First-principles data

crystal	symmetry	system	theory	remark	result
Li2PbMnCl6	No. 148	-	DFT-PBEsol	-	net moment 0.50 μB per atom
MgSeO4	I-4	N substituting for O, 1 in 16	HISS	-	theoretical widest gap near the Fermi level 4.234 eV; theoretical gap between filled and empty levels 4.234 eV; net spin moment of the cell 1 μB; largest spin moment on one atom 0.649 μB
MgVO3	No. 63	-	DFT-PBEsol	-	lattice constant a 5.236 Å; lattice constant b 10.14 Å; lattice constant c 5.218 Å
PdNi3N	No. 12	neutral vacancy on the N sublattice (VN), 30-atom simulation cell	DFT-r2SCAN	-	density of states within about 0.4 eV of the Fermi level 1.230 states/eV per atom
rhombohedral molybdenum diboride	-	Sc atom occupying a Mo lattice site (ScMo), 1 of 8 replaced	BEEF-vdW	-	density of states within about 0.4 eV of the Fermi level 0.263 states/eV per atom
Cd2Zn2S3Se	No. 38	-	r²SCAN+D3(BJ)-ATM	-	theoretical widest gap near the Fermi level 1.565 eV; theoretical gap between filled and empty levels 1.565 eV
La2FeAlO6	No. 87	-	DFT-HSE06	not the ground state	net moment 0.50 μB per atom
Y2AuIn8	No. 123	neutral C interstitial (C(i)), 33-atom cell, chemical potentials of the pure elements	optPBE-vdW	doubtful: it includes the strain energy of another functional's geometry	defect formation energy 2.04 eV
Hf2Ni4ZnIn	No. 164	-	MACE-MPA-0 (machine-learned potential)	-	energy of formation -0.41 eV per atom
BaCoP2O7	No. 2	Sb atom occupying a P lattice site (SbP) (site 2 of 2), 1 of 8 replaced	HSEsol	-	theoretical widest gap near the Fermi level 4.177 eV; theoretical gap between filled and empty levels 4.177 eV; net spin moment of the cell 12 μB; largest spin moment on one atom 2.687 μB
orthorhombic ZnGeN2	Pna21	W substituting for Zn, 1 in 8	DFT-r2SCAN	doubtful: it includes the strain energy of another functional's geometry	substitution energy 5.36 eV
Pd3NiSe8	No. 12	S atom occupying a Se lattice site (SSe) (site 2 of 3), 1 of 24 replaced	r²SCAN+rVV10	-	substitution energy 0.01 eV